Hf2Se8TiZr (space group C2/m, monoclinic)
functional: r²SCAN+D3(BJ)
mixing enthalpy with respect to R-3m Hf3TiSe8 and R-3m Zr3TiSe8: 0.433 meV per atom